1. Co2PtNiSi4 (Pm): DFT-PBE (remark: doubtful: it includes the strain energy of another functional's geometry) ΔEf -0.56 eV atom⁻¹
2. SbGaSe2Te (R3m): PBE+D3(BJ) ΔEf -0.26 eV atom⁻¹
3. Ag2SnTe3 (Cc): DFT-PBEsol ΔEf -0.08 eV atom⁻¹
4. MgCuO2 (P-6m2): DFT-PBEsol ΔEf -1.59 eV atom⁻¹